Computed values

At the r2SCAN level, Rh3Pd3Zn3In2Ga (Cmm2) shows a mean distance from In to its 14 nearest neighbours of 2.882 Å.